{"formula": "hydrogen interstitial near the interface between orthorhombic Hf0.5Zr0.5O2(100) and amorphous Al2O3", "case": "3.5 Å into the amorphous Al2O3 from interface 1, bonded to 1 O at charge +1, bonded to 2 Al at charge -1", "xc": "HISS", "remark": "one site in one model; a metastable level in HSE06; the same calculation in HSE06 missed its lab check", "transition level above valence band of orthorhombic Hf0.5Zr0.5O2 (0/-1) [eV]": 3.11}